crystal, space group, theory, remark, electron effective mass [m_e]
GaAl2InAs2Sb2, Pm, DFT-r2SCAN, -, 0.09
Ba3Sr3S2Se4, C2, DFT-r2SCAN, doubtful, 0.42
LaInTe2, R3m, DFT-HSE06, -, 0.53
AlScB2N4, Pm, DFT-r2SCAN, -, 1.90